Simulation summary

When TiCo2P2 (I4/mmm) is calculated with r²SCAN, the D(E) averaged from about 0.4 eV below to about 0.4 eV above EF is 0.478 states/eV per atom, the spin polarization near EF is 6.98 % and the maximum site-projected spin moment is 0.607 μB. We ran GGA-PBEsol on a neutral Zr-on-Ti antisite in Zr2TiMoC4 (C2/m) (32-atom cell) and found that its D(E) averaged from about 0.4 eV below to about 0.4 eV above EF is 0.331 states/eV per atom. When SrIrO4 (C2/c) is calculated with LDA, the D(E) averaged from about 0.4 eV below to about 0.4 eV above EF is 0.747 states/eV per atom. We ran r²SCAN on a neutral vacant C site (Va_{C}) (next to 6 Nb) in Hf2TaNb3C6 (P-3m1) (48-atom host supercell) and found that its D(E) averaged from about 0.4 eV below to about 0.4 eV above EF is 0.294 states/eV per atom.